Within PET-OMat-S (machine-learned potential), substitutional tantalum on the hafnium site (site 2 of 2) in ordered Hf0.6Ti0.4N [I4/mmm] (site fraction 1/15) is found to have a substitution energy E_sub of 1.50 eV.

Substitutional phosphorus on the silicon site (site 8 of 10) in SnGeSi10 [Pmm2] (site fraction 1/20) was studied in HSE06 (remark: doubtful: it includes the strain energy of another functional's geometry), where its substitution energy E_sub equals 0.28 eV.

Within GGA-PBEsol, substitutional copper on the nickel site in barium iridium nickel oxide (Ba2IrNiO6) [Fm-3m] (site fraction 1/4) is found to have a substitution energy E_sub of 0.51 eV.

Nb substituting for Ta (11-fold site) in TaRuB [Pmma] (1 in 12) was studied in r2SCAN+SOC (remark: doubtful: the cells may differ in a second way, such as a distortion that only some of them made, so their differences needn't come from the stated change), where its substitution energy E_sub equals 0.06 eV.

Substitutional indium on the germanium site in BeHgGeSe4 [I-4] (site fraction 1/5) was studied in MS-B86bl (remark: doubtful: it includes the strain energy of another functional's geometry), where its substitution energy E_sub equals 0.47 eV.

Substitutional silicon on the arsenic site in Ba2CdAsBi [Cmc2_1] (site fraction 1/6) was studied in HSE06 (remark: doubtful: it includes the strain energy of another functional's geometry), where its substitution energy E_sub equals 2.49 eV.

Substitutional tin on the aluminum site in indium aluminum nitride (In6AlN7) [R3m] (site fraction 1/4) was studied in HSE06 (remark: doubtful), where its substitution energy E_sub equals 2.69 eV.

Substitutional hafnium on the niobium site in beta-Nb2C (site fraction 1/18) was studied in r²SCAN, where its substitution energy E_sub equals 0.01 eV.

Within PET-OMat-S (machine-learned potential), substitutional antimony on the zinc site in CdZnSeTe [I2_12_12_1] (site fraction 1/8) is found to have a substitution energy E_sub of 2.09 eV.

Substitutional thallium on the lead site (site 2 of 2) in lead cadmium telluride (Pb3CdTe4) [Cmmm] (site fraction 1/12) was studied in GGA-PBEsol, where its substitution energy E_sub equals 0.41 eV.

Pd substituting for Pt in TaPt [P4/nmm] (1 in 16) was studied in SG4 (remark: doubtful: it includes the strain energy of another functional's geometry), where its substitution energy E_sub equals 0.43 eV.

Substitutional lead on the bismuth site in intermetallic Pd9CuBi2 [P4/mmm] (site fraction 1/4) was studied in HSE06, where its substitution energy E_sub equals 0.08 eV.